DFT results

C replacing O near the interface of an amorphous SiO₂ layer on amorphous InGaZnO₄, distance from interface 1 into the amorphous InGaZnO₄: 5.4 Å | DFT (r2SCAN) (remark: one site in one model; one charge is only metastable; the glass itself may hold the carrier; includes a wider rearrangement of the stack; an unsure charge correction; its depth differs with its charge; the same calculation in HSE06 missed its lab check) | transition level above valence band of amorphous InGaZnO4 (+4/+2) 1.98 eV